formula	symmetry	theory	result
Ag2TiF8	P-3m1	r2SCAN shifted to the HSE06 gap	direct optical absorption onset E_onset at 1 μm⁻¹ 2.78 eV; computed absorption onset relative to the band gap 0.07 eV; direct optical absorption onset E_onset at 10 μm⁻¹ 2.78 eV; 589 nm absorption coefficient due to k-conserving transitions 0.00 per μm; maximum theoretical PV efficiency for a 0.5-micrometer-thick absorber (direct absorption only) 7.3 %
PbSn3Te4	Cmmm	r2SCAN+rVV10	elastic shear modulus 30.7 GPa; modulus of elasticity in tension 75.3 GPa; Poisson ratio (ν) 0.23; mass per unit volume 6.88 g cm⁻³; bulk modulus (K) 45.7 GPa; elastic anisotropy (universal index) 2.4
RuHBr4	C2/c	r2SCAN+rVV10	magnetization M 0.00 μ_B/atom
monoclinic Cr3Se4	C2/m	DFT (r2SCAN)	number of 3d electrons per chromium atom in filled states 4.8; DOS-weighted average of E − EF over occupied Cr 3d states -2.73 eV; number of 4p electrons per selenium atom in filled states 4.6; DOS-weighted average of E − EF over occupied Se 4p states -3.86 eV
C14H12CdN4O5S2	C2/c	hybrid DFT (HSE06)	computed minimum direct band gap 3.35 eV; computed Eg (with SOC) 3.30 eV
CsKUS3	C2/c	r2SCAN+rVV10	conduction-band effective mass 11.00 mₑ
MgPtO3	R3c	DFT (r2SCAN)	shortest Mg–O distance 2.00 Å; shortest Pt–O distance 2.03 Å
BaRh4Sb12	Im-3	r2SCAN+rVV10	N_5d(EF) of Ba in states/(eV·Ba atom) 0.29; N_4d(EF) of Rh in states/(eV·Rh atom) 0.67; N_5s(EF) of Sb in states/(eV·Sb atom) 0.11; N_5p(EF) of Sb in states/(eV·Sb atom) 0.27
Ca2Pd4Ge3Bi	P-4m2	DFT (r2SCAN)	Fermi-level DOS including spin-orbit effects 0.41 per eV per atom
half-Heusler LiInSn	F-43m	DFT (r2SCAN)	color coordinate L* 76; a* value 2; yellowness (b*) -5; colour coordinate C* (CIELAB) 5
Ni2AuAl	P4/mmm	DFT (r2SCAN)	average partial charge on nickel by Bader partitioning -0.29 e; average partial charge on gold by Bader partitioning -1.33 e; average partial charge on aluminum by Bader partitioning 1.91 e
Y3AsS6	Cmc2_1	DFT (r2SCAN)	electric field gradient Vzz at As -12.1 ×10²¹ V/m²; EFG asymmetry (As) 0.45; modulus of the arsenic nuclear quadrupole coupling e²Qq/h 90.8 MHz; highest As NQR frequency 46.9 MHz